Computed values

When gaseous Si(OMe)4 (name: tetramethoxysilane) is calculated with binary-encounter-Bethe (BEB) theory on Hartree-Fock orbitals with an ωB97M-V threshold (remark: not checked against measurements), the total electron-impact ionization cross section Q$_{ion}$(100 eV) is 19.0 Å², the total electron-impact ionization cross section Q$_{ion}$(200 eV) is 15.8 Å², the total electron-impact ionization cross section Q$_{ion}$(500 eV) is 9.62 Å² and the total electron-impact ionization cross section Q$_{ion}$(1000 eV) is 5.91 Å².
When the band of the scissor of SiH2 bonded to C and Cl (one mode per cell) at the reacting site after the step SiH2Cl2(g) → SiH2Cl* + Cl* (at the two atoms of one dimer (bare Si and bare C)) on Si(001)-(2×1) surface terminated with hydrogen except at the reaction site (2.4 nm² cell) is calculated with GGA-PBEsol (remark: the product may have lower forms), the harm. freq. is 882 cm-1.
When the surface vacancy V_Ti on Si/Ti-terminated TiSi$_2$(001) (C49 phase) (ideal cut) is calculated with r²SCAN (remark: not checked against measurements; a lower form of the defect may exist; may not be converged with the cell's size; uses lower magnetic states in which it wasn't relaxed; this ideal face wouldn't be stable in equilibrium), the effective formation energy for the stoichiometric composition of the bulk at 300 °C, relative to that bulk is 0.56 eV.
When a vacant silicon site complexed with a fluorine atom occupying an oxygen lattice site in hafnon (hafnium silicate) (in its lowest form at each charge) is calculated with HSE (remark: not checked against measurements), the minimum principal component of the elastic dipole tensor, charge state -3, Fermi level at the valence band maximum (positive for expansion) is 11.8 eV, the median eigenvalue of P$_{ij}$ for q = -3 and E$_F$ = E$_v$ (positive = lattice expansion) is 13.5 eV and the most positive principal value of the elastic dipole tensor for charge state -3, Fermi level pinned at the VBM (positive for an expansive defect) is 21.4 eV.